intermetallic FePd₂ in No. 62 by EAM (force field) → volume 14 Å³/atom
Ge₇C in No. 25, +2% biaxial strain in the (010) plane by GFN1-xTB (tight binding) → volume 22 Å³/atom